Simulation summary

Within PBEsol ΔSCF on r²SCAN+rVV10 geometries, a C atom (in C2H6Ga; bonded to 3 H and Ga; one of 2 alike) of reacted GaMe3 (split into C2H6Ga (on O) and C2H6 (with CH3 from the slab, with no bond to the surface)) on OCH3-terminated α-cristobalite SiO2(101) (4.9 OCH3/nm²) (coverage 0.61 per nm²) (remark: not checked against measurements; other products may be lower) is found to have a core-level C 1s binding-energy shift (relative to C bonded to 3 H and Ga in gaseous GaMe3) of -1.34 eV. A C atom (bonded to O and 2 C, and to Ru of the surface; one of 2 alike) of intact adsorbed 2,2,6,6-tetramethyl-3,5-heptanedione (enol) on bare Ru(0001) (coverage 0.63 per nm²) was studied in PBEsol ΔSCF on r²SCAN+rVV10 geometries (remark: not checked against measurements), where its core-level C 1s binding-energy shift (relative to C bonded to O and 2 C in gaseous Hthd, a mean over 2 such atoms, after adding the adsorbate-free surface's work function) equals -1.95 eV. A C atom (bonded to 3 H and N; one of 8 alike) of intact adsorbed Ge(NMe2)4 on clean Cu(111) surface (coverage 1.14 per nm²) was studied in RPBE ΔSCF on r²SCAN+rVV10 geometries (remark: not checked against measurements; the hole is probably overscreened in this small cell), where its core-level C 1s binding-energy shift (relative to C bonded to 3 H and N in gaseous Ge(NMe2)4, after adding the adsorbate-free surface's work function) equals -0.50 eV. Within r²SCAN ΔSCF on r²SCAN+rVV10 geometries, a C atom (in a molecule with no bond to the surface; bonded to N and 3 C; one of 2 alike) of intact adsorbed SiH2(NHtBu)2 on β-Si3N4(0001) with 6.0 NH2 and 6.0 NH per nm² (coverage 0.67 per nm²) (remark: not checked against measurements) is found to have a core-level C 1s binding-energy shift (relative to C bonded to N and 3 C in gaseous SiH2(NHtBu)2) of -1.08 eV, an initial-state part of the C 1s shift (relative to C bonded to N and 3 C in gaseous SiH2(NHtBu)2) of -0.33 eV and a final-state (screening) part of the C 1s shift (relative to C bonded to N and 3 C in gaseous SiH2(NHtBu)2) of -0.75 eV.